First-principles data

formula	space group	system	functional	remark	result
ordered Cd0.5Zn0.5Te0.25Se0.75	No. 5	(11-1) slab, Se-terminated, with CdZn beneath, from the bulk band edges	DFT-HSE06	-	electron affinity χ 4.33 eV
CrB4	Immm	neutral Cr vacancy, Cr-rich	DFT-r2SCAN	-	E_f 5.30 eV
monoclinic Dy2O3	C2/m	(100) surface, ending in O over Dy, from the bulk band edges	DFT-HSE06	4f levels left out	electron affinity χ 0.70 eV
Sb2SeS2	No. 166	(10-14) slab, Sb-terminated, with S beneath, from the bulk band edges	DFT-HSE06	-	electron affinity χ 4.14 eV